DFT results

r²SCAN run on MoGaO4 in I41md finished: formation energy = -2.07 eV per atom
HSE run on MgBa₂AsSb in Cmc2₁ finished: formation energy = -1.14 eV per atom